DFT results

Within r2SCAN+rVV10, Y6Te5S (C2/m) is found to have an average Bader charge of Y of 1.61 e, an average Bader charge of Te of -1.48 e and an average Bader charge of S of -2.25 e.